DFT results

crystal, symmetry, case, functional, remark, result
BeZn₃S₂Se₂(112̄0) slab, R3m, t_film = 5.7 Å, HSE06, -, average nearest-neighbor distance 2.241 Å; slab thickness between the outermost nuclei 4.376 Å; minimum nearest-neighbour distance 2.005 Å
TiNbV, P4/nmm, "neutral vanadium-site vacancy (v_V), 24-atom host supercell", HSE06, -, "near-Fermi-level density of states (DOS, window half-width ≈ 0.4 eV) 1.026 states/eV per atom"
NbPtSi(001) slab, Pnma, t_film = 11.0 Å, PET-OMat-S (machine-learned potential), -, surface energy σ 2.15 J/m^2
Hf₂Ta₃NbC₆, P1̄, "neutral C self-interstitial (Cᵢ), 24-atom host supercell", r2SCAN, -, "near-Fermi-level density of states (DOS, window half-width ≈ 0.4 eV) 0.275 states/eV per atom"
Li₂Mg₄Ni₂Ag, Cm, -, r2SCAN, -, atomic volume 16.0 Å^3/atom
MgIn₁₂Sn₃, P4/mmm, "neutral Sn-site vacancy (V_Sn) (site 1 of 2), 32-atom host supercell", HSE06, -, "near-Fermi-level density of states (DOS, window half-width ≈ 0.4 eV) 0.396 states/eV per atom"
CaLa₂InO, P4/mmm, "neutral In on the La site (In_La), 30-atom host supercell", PBEsol, -, "near-Fermi-level density of states (DOS, window half-width ≈ 0.4 eV) 0.605 states/eV per atom"
ZrTi2Fe3, P4/mmm, "neutral Fe vacancy (next to 6 Fe, 4 Ti and 4 Zr), 54-atom cell", r2SCAN, doubtful: the result may have an error that comes from the set-up or the analysis, average outward displacement of the defect's nearest neighbors -0.023 Å
SnAu₂F₈, P1̄, "2D form, 2-layer stack", r²SCAN+D3(BJ), -, calculated band gap Eg 1.98 eV
NbRuGe, P6̄m2, "neutral Ru on the Ge site (Ru_Ge), vs. pure elements, 36 atoms/cell", optB88-vdW, doubtful: it includes the strain energy of another functional's geometry, defect formation energy 1.43 eV
Zr₂CuP, Amm2, "neutral Zr on the Cu site (Zr_Cu), vs. pure elements, 28 atoms/cell", r2SCAN, -, defect formation energy 2.20 eV
BaPbTi₂O₆, Amm2, -, HSE06, -, calculated largest eigenvalue gap in the neighborhood of the Fermi level 2.982 eV; calculated E_gap (HOMO-LUMO) 2.982 eV